Simulation summary

PBEsol gives tetragonal LiMgMn2GeAs [No. 99] a formation energy of -0.3 eV per atom.